DFT results

Formula & Case & Theory & Remark & Result \\
\hline
F⁻-induced Ge–O bond scission in the GeO$_2$ model cluster GeCl(OH)$_2$-OGeH$_3$ in water & 3 further explicit waters, etchant at 1 mol/L, associative path & ωB97M-V/SMD//B3LYP-D4 & this method missed its lab check; the change with temperature is unreliable & Gibbs free energy barrier at 80 °C (largest rise from the reactants or any preceding minimum) 65.9 kJ mol⁻¹; log10 of the pseudo-first-order Eyring rate constant per bond in s⁻¹ at 80 °C and 1 mol/L etchant 3.1 \\
aqueous oxidation of the Si-Si bond of Si(SiH3)2(OH)-SiH3 (a cluster model of silicon) by peracetic acid with HF & 3 further explicit waters, etchant at 1 mol/L, its parts already together, multistep oxidation & ωB97M-V/SMD//B3LYP-D4 & this method missed its lab check; the change with temperature is unreliable & Gibbs free energy barrier at 80 °C (largest rise from the reactants or any preceding minimum) 99.4 kJ mol⁻¹; decadic logarithm of the Eyring–Polanyi rate per bond in s⁻¹ at 80 °C with the pre-formed etchant complex at 1 mol dm⁻³ -1.8 \\
H$_3$PO$_4$-induced Si–Si bond scission in the silicon model cluster SiH(SiH$_3$)(OH)–SiH$_3$ in the aqueous phase & 3 further explicit waters, etchant at 1 mol/L, direct path with no adduct & ωB97M-V/SMD//B3LYP-D4 & this method missed its lab check; the change with temperature is unreliable & Gibbs free energy barrier at 80 °C (largest rise from the reactants or any preceding minimum) 119.4 kJ mol⁻¹; log10 of the pseudo-first-order Eyring rate constant per bond in s⁻¹ at 80 °C and 1 mol/L etchant -4.8; Gibbs free energy barrier at 160 °C (largest rise from the reactants or any preceding minimum) 136.6 kJ mol⁻¹; log10 of the pseudo-first-order Eyring rate constant per bond in s⁻¹ at 160 °C and 1 mol/L etchant -3.5 \\
cleavage of the Si–Si bond in the Si cluster model SiH$_2$(OH)-Si(OH)$_3$ by aqueous OH⁻ & 3 further explicit waters, etchant at 1 mol/L, associative path & ωB97M-V/SMD//B3LYP-D4 & this method missed its lab check; the change with temperature is unreliable & Gibbs free energy barrier at 80 °C (largest rise from the reactants or any preceding minimum) 45.1 kJ mol⁻¹; log10 of the pseudo-first-order Eyring rate constant per bond in s⁻¹ at 80 °C and 1 mol/L etchant 6.2 \\